DFT results

r2SCAN, harmonic gives trigonal Ag1 Pt8 in P3̄1m, no. 162 a r2SCAN frequency of the lowest optical mode at Γ (negative values denote imaginary frequencies) of 66 cm⁻¹, an ω_max(Γ) (r2SCAN, no LO-TO splitting) of 186 cm⁻¹, a r2SCAN frequency of the softest cell-doubling mode (imaginary shown as negative) of 32 cm⁻¹, a frequency of the most unstable phonon mode from r2SCAN (negative, or 0 if all modes are stable) of 0 cm⁻¹, a highest phonon frequency calculated with r2SCAN of 203 cm⁻¹ and a first moment of the normalized r2SCAN phonon density of states of 118 cm⁻¹.